Computed values

free pair of neutral calcium and lead atoms, lowest electronic state found, relative to the separated-atom limit
functional: scalar-relativistic CCSD(T)
remark: not checked against measurements; lacks spin-orbit coupling, which matters here
two-body interaction energy at 1 Å separation: 194.7 eV
two-body interaction energy at 1.1 Å separation: 131.9 eV
two-body interaction energy at 1.2 Å separation: 90.84 eV
two-body interaction energy at 1.3 Å separation: 63.08 eV
two-body interaction energy at 1.4 Å separation: 44.00 eV
two-body interaction energy at 1.5 Å separation: 30.82 eV

free pair of neutral calcium and scandium atoms, lowest electronic state found, relative to the separated-atom limit
functional: scalar-relativistic PBE0
remark: not checked against measurements
two-body interaction energy at 0.5 Å separation: 894.5 eV
two-body interaction energy at 0.6 Å separation: 536.7 eV
two-body interaction energy at 0.7 Å separation: 327.9 eV
two-body interaction energy at 0.8 Å separation: 198.6 eV
two-body interaction energy at 0.9 Å separation: 125.9 eV
two-body interaction energy at 1 Å separation: 85.27 eV

free pair of neutral potassium and bromine atoms, lowest electronic state found, relative to the separated-atom limit
functional: scalar-relativistic CCSD(T)
remark: not checked against measurements
two-body interaction energy at 0.9 Å separation: 192.7 eV
two-body interaction energy at 1 Å separation: 129.6 eV
two-body interaction energy at 1.1 Å separation: 86.94 eV
two-body interaction energy at 1.2 Å separation: 58.79 eV
two-body interaction energy at 1.3 Å separation: 40.99 eV
two-body interaction energy at 1.4 Å separation: 29.65 eV

free pair of neutral strontium and thallium atoms, lowest electronic state found, relative to the separated-atom limit
functional: scalar-relativistic CCSD(T)
remark: not checked against measurements
two-body interaction energy at 0.45 Å separation: 5065.1 eV
two-body interaction energy at 0.5 Å separation: 3607.9 eV
two-body interaction energy at 0.6 Å separation: 1971.8 eV
two-body interaction energy at 0.7 Å separation: 1161.7 eV
two-body interaction energy at 0.8 Å separation: 705.9 eV
two-body interaction energy at 0.9 Å separation: 436.1 eV

free pair of neutral helium and nickel atoms, lowest electronic state found, relative to the separated-atom limit
functional: scalar-relativistic CCSD(T)
remark: not checked against measurements
two-body interaction energy at 1.4 Å separation: 1.180 eV
two-body interaction energy at 1.5 Å separation: 0.999 eV
two-body interaction energy at 1.6 Å separation: 0.756 eV
two-body interaction energy at 2.4 Å separation: 0.239 eV
two-body interaction energy at 2.6 Å separation: 0.154 eV
two-body interaction energy at 2.8 Å separation: 0.088 eV

free pair of neutral calcium and cobalt atoms, lowest electronic state found, relative to the separated-atom limit
functional: scalar-relativistic r2SCAN
remark: not checked against measurements; r2SCAN's free Co atom has a configuration that isn't the lowest in CCSD(T)
two-body interaction energy at 0.8 Å separation: 162.2 eV
two-body interaction energy at 0.9 Å separation: 95.61 eV
two-body interaction energy at 1 Å separation: 57.47 eV
two-body interaction energy at 1.1 Å separation: 34.17 eV
two-body interaction energy at 1.2 Å separation: 19.60 eV
two-body interaction energy at 1.3 Å separation: 10.67 eV

free pair of neutral silicon and indium atoms, lowest electronic state found, relative to the separated-atom limit
functional: scalar-relativistic ωB97M-V
remark: not checked against measurements
two-body interaction energy at 1.2 Å separation: 45.99 eV
two-body interaction energy at 1.3 Å separation: 30.64 eV
two-body interaction energy at 1.4 Å separation: 20.46 eV
two-body interaction energy at 1.5 Å separation: 13.51 eV
two-body interaction energy at 1.6 Å separation: 8.686 eV
two-body interaction energy at 1.8 Å separation: 2.982 eV

free pair of neutral nitrogen and technetium atoms, lowest electronic state found, relative to the separated-atom limit
functional: scalar-relativistic r2SCAN
remark: not checked against measurements; r2SCAN's free Tc atom has a configuration that isn't the lowest in CCSD(T)
two-body interaction energy at 0.7 Å separation: 194.9 eV
two-body interaction energy at 0.8 Å separation: 106.1 eV
two-body interaction energy at 0.9 Å separation: 56.80 eV
two-body interaction energy at 1 Å separation: 29.13 eV
two-body interaction energy at 1.1 Å separation: 13.32 eV
two-body interaction energy at 1.2 Å separation: 4.231 eV

free pair of neutral hydrogen and arsenic atoms, lowest electronic state found, relative to the separated-atom limit
functional: scalar-relativistic LDA
remark: not checked against measurements
two-body interaction energy at 0.25 Å separation: 430.7 eV
two-body interaction energy at 0.3 Å separation: 280.8 eV
two-body interaction energy at 0.35 Å separation: 192.6 eV
two-body interaction energy at 0.4 Å separation: 137.9 eV
two-body interaction energy at 0.45 Å separation: 101.9 eV
two-body interaction energy at 0.5 Å separation: 76.97 eV

free pair of neutral boron and sodium atoms, lowest electronic state found, relative to the separated-atom limit
functional: scalar-relativistic CCSD(T)
remark: not checked against measurements
two-body interaction energy at 1.2 Å separation: 9.029 eV
two-body interaction energy at 1.3 Å separation: 6.612 eV
two-body interaction energy at 1.4 Å separation: 4.746 eV
two-body interaction energy at 1.5 Å separation: 3.292 eV
two-body interaction energy at 1.6 Å separation: 2.175 eV
two-body interaction energy at 1.8 Å separation: 0.741 eV

free pair of neutral molybdenum and rhodium atoms, lowest electronic state found, relative to the separated-atom limit
functional: scalar-relativistic MP2
remark: not checked against measurements
two-body interaction energy at 1.1 Å separation: 109.4 eV
two-body interaction energy at 1.2 Å separation: 64.08 eV
two-body interaction energy at 1.3 Å separation: 36.18 eV

an isolated pair of neutral Y and Pb atoms, lowest electronic state found, relative to the separate atoms
functional: scalar-relativistic PBE0
remark: not checked against measurements
two-body interaction energy at 0.35 Å separation: 10776.9 eV
two-body interaction energy at 0.4 Å separation: 7431.4 eV
two-body interaction energy at 0.45 Å separation: 5208.8 eV
two-body interaction energy at 0.5 Å separation: 3725.4 eV
two-body interaction energy at 0.6 Å separation: 2050.8 eV
two-body interaction energy at 0.7 Å separation: 1208.9 eV

free pair of neutral rubidium and tin atoms, lowest electronic state found, relative to the separated-atom limit
functional: scalar-relativistic Hartree-Fock
remark: not checked against measurements
two-body interaction energy at 0.3 Å separation: 10925.0 eV
two-body interaction energy at 0.35 Å separation: 7477.5 eV
two-body interaction energy at 0.4 Å separation: 5236.1 eV
two-body interaction energy at 0.45 Å separation: 3700.9 eV
two-body interaction energy at 0.5 Å separation: 2704.1 eV
two-body interaction energy at 0.6 Å separation: 1558.8 eV

free pair of neutral helium and cesium atoms, lowest electronic state found, relative to the separated-atom limit
functional: scalar-relativistic CCSD(T)
remark: not checked against measurements
two-body interaction energy at 0.45 Å separation: 367.4 eV
two-body interaction energy at 0.5 Å separation: 283.4 eV
two-body interaction energy at 0.6 Å separation: 174.3 eV
two-body interaction energy at 0.7 Å separation: 109.9 eV
two-body interaction energy at 0.8 Å separation: 71.28 eV
two-body interaction energy at 0.9 Å separation: 47.94 eV

free pair of neutral germanium and hafnium atoms, lowest electronic state found, relative to the separated-atom limit
functional: scalar-relativistic LDA
remark: not checked against measurements; lacks spin-orbit coupling, which matters here
two-body interaction energy at 1.6 Å separation: 8.875 eV
two-body interaction energy at 1.8 Å separation: 1.127 eV
two-body interaction energy at 2 Å separation: -2.353 eV
two-body interaction energy at 2.2 Å separation: -3.631 eV

free pair of neutral hydrogen and magnesium atoms, lowest electronic state found, relative to the separated-atom limit
functional: scalar-relativistic ωB97M-V
remark: not checked against measurements
two-body interaction energy at 0.05 Å separation: 2541.3 eV
two-body interaction energy at 0.07 Å separation: 1641.4 eV
two-body interaction energy at 0.1 Å separation: 997.9 eV
two-body interaction energy at 0.125 Å separation: 711.1 eV
two-body interaction energy at 0.15 Å separation: 527.3 eV
two-body interaction energy at 0.2 Å separation: 312.9 eV

free pair of neutral oxygen and strontium atoms, lowest electronic state found, relative to the separated-atom limit
functional: scalar-relativistic r2SCAN
remark: not checked against measurements
two-body interaction energy at 1.6 Å separation: -3.055 eV

free pair of neutral silicon and zirconium atoms, lowest electronic state found, relative to the separated-atom limit
functional: scalar-relativistic Hartree-Fock
remark: not checked against measurements
two-body interaction energy at 0.2 Å separation: 10384.9 eV
two-body interaction energy at 0.25 Å separation: 6377.8 eV
two-body interaction energy at 0.3 Å separation: 4157.4 eV
two-body interaction energy at 0.35 Å separation: 2865.1 eV
two-body interaction energy at 0.4 Å separation: 2067.6 eV
two-body interaction energy at 0.45 Å separation: 1524.4 eV

an isolated pair of neutral Tc and Bi atoms, lowest electronic state found, relative to the separate atoms
functional: scalar-relativistic Hartree-Fock
remark: not checked against measurements
two-body interaction energy at 0.9 Å separation: 487.6 eV
two-body interaction energy at 1 Å separation: 314.2 eV
two-body interaction energy at 1.1 Å separation: 208.1 eV

free pair of neutral boron and tungsten atoms, lowest electronic state found, relative to the separated-atom limit
functional: scalar-relativistic CCSD(T)
remark: not checked against measurements; lacks spin-orbit coupling, which matters here
two-body interaction energy at 0.7 Å separation: 188.6 eV
two-body interaction energy at 0.8 Å separation: 111.1 eV
two-body interaction energy at 0.9 Å separation: 66.01 eV
two-body interaction energy at 1 Å separation: 39.56 eV
two-body interaction energy at 1.1 Å separation: 23.36 eV
two-body interaction energy at 1.2 Å separation: 13.53 eV

free pair of neutral neon and lead atoms, lowest electronic state found, relative to the separated-atom limit
functional: scalar-relativistic r2SCAN
remark: not checked against measurements
two-body interaction energy at 0.6 Å separation: 711.1 eV
two-body interaction energy at 0.7 Å separation: 420.3 eV
two-body interaction energy at 0.8 Å separation: 261.1 eV

free pair of neutral indium and lead atoms, lowest electronic state found, relative to the separated-atom limit
functional: scalar-relativistic MP2
remark: not checked against measurements; lacks spin-orbit coupling, which matters here
two-body interaction energy at 2 Å separation: 3.596 eV
two-body interaction energy at 2.2 Å separation: 0.455 eV
two-body interaction energy at 2.4 Å separation: -1.122 eV
two-body interaction energy at 2.6 Å separation: -1.770 eV

free pair of neutral aluminum and xenon atoms, lowest electronic state found, relative to the separated-atom limit
functional: scalar-relativistic ωB97M-V
remark: not checked against measurements
two-body interaction energy at 1.2 Å separation: 68.16 eV
two-body interaction energy at 1.3 Å separation: 49.37 eV
two-body interaction energy at 1.4 Å separation: 35.67 eV
two-body interaction energy at 1.5 Å separation: 25.65 eV
two-body interaction energy at 1.6 Å separation: 18.38 eV
two-body interaction energy at 1.8 Å separation: 9.439 eV

free pair of neutral hydrogen and manganese atoms, lowest electronic state found, relative to the separated-atom limit
functional: scalar-relativistic ωB97M-V
remark: not checked against measurements
two-body interaction energy at 0.05 Å separation: 5047.4 eV
two-body interaction energy at 0.07 Å separation: 3203.7 eV
two-body interaction energy at 0.1 Å separation: 1902.5 eV
two-body interaction energy at 0.125 Å separation: 1346.0 eV
two-body interaction energy at 0.15 Å separation: 1002.4 eV
two-body interaction energy at 0.2 Å separation: 608.5 eV

free pair of neutral beryllium and bismuth atoms, lowest electronic state found, relative to the separated-atom limit
functional: scalar-relativistic PBE0
remark: not checked against measurements; lacks spin-orbit coupling, which matters here
two-body interaction energy at 1.4 Å separation: 11.37 eV
two-body interaction energy at 1.5 Å separation: 7.374 eV
two-body interaction energy at 1.6 Å separation: 4.523 eV
two-body interaction energy at 1.8 Å separation: 1.182 eV
two-body interaction energy at 2 Å separation: -0.247 eV
two-body interaction energy at 2.2 Å separation: -0.765 eV

single gas-phase pair of neutral Cs atoms, lowest electronic state found, relative to the separated-atom limit
functional: scalar-relativistic ωB97M-V
remark: not checked against measurements
two-body interaction energy at 0.8 Å separation: 829.0 eV
two-body interaction energy at 0.9 Å separation: 541.4 eV
two-body interaction energy at 1 Å separation: 363.5 eV
two-body interaction energy at 1.1 Å separation: 253.1 eV
two-body interaction energy at 1.2 Å separation: 181.6 eV
two-body interaction energy at 1.3 Å separation: 132.9 eV

an isolated pair of neutral P and Se atoms, lowest electronic state found, relative to the separate atoms
functional: scalar-relativistic Hartree-Fock
remark: not checked against measurements
two-body interaction energy at 0.2 Å separation: 9625.9 eV
two-body interaction energy at 0.25 Å separation: 5983.4 eV
two-body interaction energy at 0.3 Å separation: 3876.6 eV
two-body interaction energy at 0.35 Å separation: 2632.2 eV
two-body interaction energy at 0.4 Å separation: 1869.5 eV
two-body interaction energy at 0.45 Å separation: 1379.9 eV

an isolated pair of neutral Tc and Ta atoms, lowest electronic state found, relative to the separate atoms
functional: scalar-relativistic r2SCAN
remark: not checked against measurements
two-body interaction energy at 0.35 Å separation: 10470.7 eV
two-body interaction energy at 0.4 Å separation: 7164.8 eV
two-body interaction energy at 0.45 Å separation: 5003.6 eV
two-body interaction energy at 0.5 Å separation: 3512.7 eV
two-body interaction energy at 0.6 Å separation: 1851.9 eV
two-body interaction energy at 0.7 Å separation: 1050.5 eV

an isolated pair of neutral Ti and Ru atoms, lowest electronic state found, relative to the separate atoms
functional: scalar-relativistic PBE0
remark: not checked against measurements
two-body interaction energy at 0.6 Å separation: 930.1 eV
two-body interaction energy at 0.7 Å separation: 524.2 eV
two-body interaction energy at 0.8 Å separation: 292.8 eV
two-body interaction energy at 0.9 Å separation: 166.9 eV
two-body interaction energy at 1 Å separation: 96.32 eV
two-body interaction energy at 1.1 Å separation: 54.88 eV

free pair of neutral gold and bismuth atoms, lowest electronic state found, relative to the separated-atom limit
functional: scalar-relativistic ωB97M-V
remark: not checked against measurements; lacks spin-orbit coupling, which matters here
two-body interaction energy at 2 Å separation: 2.732 eV
two-body interaction energy at 2.2 Å separation: -0.551 eV
two-body interaction energy at 2.4 Å separation: -1.738 eV

free pair of neutral krypton and iodine atoms, lowest electronic state found, relative to the separated-atom limit
functional: scalar-relativistic Hartree-Fock
remark: not checked against measurements
two-body interaction energy at 0.3 Å separation: 11149.1 eV
two-body interaction energy at 0.35 Å separation: 7635.7 eV
two-body interaction energy at 0.4 Å separation: 5293.2 eV
two-body interaction energy at 0.45 Å separation: 3758.0 eV
two-body interaction energy at 0.5 Å separation: 2761.2 eV
two-body interaction energy at 0.6 Å separation: 1606.2 eV

an isolated pair of neutral Kr and Rh atoms, lowest electronic state found, relative to the separate atoms
functional: scalar-relativistic MP2
remark: not checked against measurements
two-body interaction energy at 0.45 Å separation: 3346.2 eV
two-body interaction energy at 0.5 Å separation: 2385.9 eV
two-body interaction energy at 0.6 Å separation: 1314.7 eV
two-body interaction energy at 0.7 Å separation: 786.4 eV
two-body interaction energy at 0.8 Å separation: 487.2 eV
two-body interaction energy at 0.9 Å separation: 301.8 eV